| compound | system | functional | remark | result |
|---|---|---|---|---|
| Ge(001)-(2×1) surface terminated with hydrogen except at the reaction site | band of the umbrella of GeH3 bonded to Ge (2 modes per cell) at the reacting site after the step Ge2H6(g) → GeH3* + GeH3* (at the two atoms of one dimer (bare Ge and bare Ge)), in-plane cell area of 2.6 nm² | r2SCAN+rVV10 | the product may have lower forms | harmonic frequency ω of the band's lowest-frequency mode 756 1/cm; highest harmonic frequency in the band 772 1/cm; harmonic vibrational frequency for an electric field normal to the surface 772 1/cm; harmonic wavenumber for an electric field parallel to the surface 756 1/cm |
| OH/H-terminated GaAs(110) (one OH on each surface Ga, one H on each surface As) | band of the bend of OH bonded to Ga (mixed with the rock of CH3 bonded to Si; the lower in wavenumber of 2 such; 2 modes per cell) at the reacting site after the step O-H* + SiMe3(NMe2) → O-SiMe3* + HNMe2, in-plane cell area of 1.4 nm² | r2SCAN+rVV10 | the product may have lower forms | harmonic frequency ω of the band's lowest-frequency mode 833 1/cm; highest harmonic frequency in the band 841 1/cm |
| α-cristobalite SiO2(101) with 4.9 single silanols per nm² | band of the O-H stretch of weakly hydrogen-bonded OH bonded to Si (the higher in wavenumber of 2 such; 2 modes per cell) at the reacting site before the step O-SiMe3* + ZrCl4 → O-ZrCl3* + SiMe3Cl (earlier: SiMe3(NMe2) binds at O-H and loses NMe2 as HNMe2), 1.6 nm² cell | r2SCAN+rVV10 | such values missed their lab check in r2SCAN+rVV10 | harmonic frequency ω of the band's lowest-frequency mode 3742 1/cm; highest harmonic frequency in the band 3760 1/cm |
| amorphous InGaZnO4 with 6.9 OH/nm² | band of the antisymmetric deformation of CH3 bonded to C (2 modes per cell) at the reacting site before the step O-H* + O-ZnEt* → (O)2Zn* + C2H6 (earlier: ZnEt2 binds at O-H and loses Et as C2H6), in-plane cell area of 1.2 nm² | r2SCAN+rVV10 | such values missed their lab check in r2SCAN+rVV10; one small patch, and a learned potential made the glass | harmonic frequency ω of the band's lowest-frequency mode 1482 1/cm; highest harmonic frequency in the band 1490 1/cm |
| bare β-Ga2O3(010) | band of the umbrella of CH3 bonded to N (mixed with the antisymmetric deformation of CH3 bonded to Si; 2 modes per cell) at the reacting site after the step SiMe3(NMe2) → SiMe3* + NMe2*, 1.4 nm² cell | r2SCAN+rVV10 | such values missed their lab check in r2SCAN+rVV10; the product may have lower forms | harmonic frequency ω of the band's lowest-frequency mode 1445 1/cm; highest harmonic frequency in the band 1463 1/cm |
| bare α-Al2O3(0001) | band of the Hf-Cl stretch of Cl bonded to Hf (mixed with the motion of the slab's own bonds; 2 modes per cell) at the reacting site before the step HfCl3* → HfCl2* + Cl* (earlier: HfCl4 dissociates at its bond to Cl), 1.4 nm² cell | r2SCAN+rVV10 | such values missed their lab check in r2SCAN+rVV10; other bonds also changed, which the equation doesn't show; less sure, as it couples to atoms that were held | harmonic frequency ω of the band's lowest-frequency mode 379 1/cm; highest harmonic frequency in the band 392 1/cm; harmonic vibrational frequency for an electric field normal to the surface 389 1/cm; harmonic wavenumber for an electric field parallel to the surface 382 1/cm |
| clean Rh(111) | band of the up-and-down vibration of H bonded to three Rh (2 modes per cell) at the reacting site after the step H2 → H* + H* (H2 dissociates at a bond to H), in-plane cell area of 1.0 nm² | r2SCAN+rVV10 | such values missed their lab check in r2SCAN+rVV10; the product may have lower forms | harmonic frequency ω of the band's lowest-frequency mode 1113 1/cm; highest harmonic frequency in the band 1129 1/cm |
| θ-TaN(0001), with a full layer of NH in the places of the next N | band of the bend of NH bonded to three Ta (the 3rd highest in wavenumber of 3 such; 11 modes per cell), in-plane cell area of 0.9 nm² | r2SCAN+rVV10 | such values missed their lab check in r2SCAN+rVV10; an idealized termination | harmonic frequency ω of the band's lowest-frequency mode 596 1/cm; highest harmonic frequency in the band 628 1/cm |
| β-Si3N4(0001) functionalized with NH2 at 6.0/nm² and NH at 6.0/nm² | band of the rock of NH2 bonded to Si (mixed with the antisymmetric Si-N stretch of NH bonded to two Si; 4 modes per cell) at the reacting site before the step N-H* + HfCl4 → N-HfCl3* + HCl, in-plane cell area of 1.5 nm² | r2SCAN+rVV10 | such values missed their lab check in r2SCAN+rVV10; less sure, as it couples to atoms that were held | harmonic frequency ω of the band's lowest-frequency mode 871 1/cm; highest harmonic frequency in the band 899 1/cm |
| clean Si(100)-p(2×2) with buckled dimers | band of the N-C stretch of CH3 bonded to N (mixed with the C-C stretch of CH3 bonded to C; the lower in wavenumber of 2 such; 3 modes per cell) at the reacting site after the step Hf(NEtMe)4 → Hf(NEtMe)3* + NEtMe*, in-plane cell area of 1.2 nm² | r2SCAN+rVV10 | the product may have lower forms | harmonic frequency ω of the band's lowest-frequency mode 976 1/cm; highest harmonic frequency in the band 1019 1/cm; harmonic vibrational frequency for an electric field normal to the surface 1006 1/cm; harmonic wavenumber for an electric field parallel to the surface 996 1/cm |
| clean Ir(111) | band of the Ir-O stretch of O bonded to Ir and Ru (2 modes per cell) at the reacting site after the step RuO4 → RuO3* + O*, in-plane cell area of 1.0 nm² | r2SCAN+rVV10 | such values missed their lab check in r2SCAN+rVV10; the product may have lower forms | harmonic frequency ω of the band's lowest-frequency mode 479 1/cm; highest harmonic frequency in the band 490 1/cm |
| pristine GaN(10-10) | band of the antisymmetric C-H stretch of CH3 bonded to N (4 modes per cell) at the reacting site after the step SiMe3(NMe2) → SiMe3* + NMe2*, in-plane cell area of 1.0 nm² | r2SCAN+rVV10 | the product may have lower forms | harmonic frequency ω of the band's lowest-frequency mode 2965 1/cm; highest harmonic frequency in the band 2989 1/cm |
| clean W(110) | band of the antisymmetric C-H stretch of CH3 bonded to N (mixed with the C-H stretch of CH3 bonded to Si and W; 2 modes per cell) at the reacting site after the step SiMe3(NMe2) → SiMe3* + NMe2*, in-plane cell area of 1.1 nm² | r2SCAN+rVV10 | such values missed their lab check in r2SCAN+rVV10; the product may have lower forms | harmonic frequency ω of the band's lowest-frequency mode 3020 1/cm; highest harmonic frequency in the band 3025 1/cm |
| clean Ru(0001) | band of the antisymmetric Ru-O stretch of O bonded to three Ru (3 modes per cell) at the reacting site after the step RuO4 → RuO3* + O*, in-plane cell area of 1.0 nm² | r2SCAN+rVV10 | such values missed their lab check in r2SCAN+rVV10; the product may have lower forms | harmonic frequency ω of the band's lowest-frequency mode 417 1/cm; highest harmonic frequency in the band 434 1/cm |
| clean Si0.25Ge0.75(001)-2×1 | band of the bend of SiH bonded to two Ge and Si (2 modes per cell) at the reacting site after the step PH3(g) → PH2* + H* (at the two atoms of one dimer (bare Si and bare Si)), 2.5 nm² cell | r2SCAN+rVV10 | the product may have lower forms | harmonic frequency ω of the band's lowest-frequency mode 608 1/cm; highest harmonic frequency in the band 614 1/cm |
| hydroxylated monoclinic ZrO2(001), with 7.5 bridging OH per nm² | band of the bend of OH bonded to two Zr (the 2nd highest in wavenumber of 4 such; 4 modes per cell), 1.1 nm² cell | r2SCAN+rVV10 | such values missed their lab check in r2SCAN+rVV10 | harmonic frequency ω of the band's lowest-frequency mode 693 1/cm; highest harmonic frequency in the band 699 1/cm |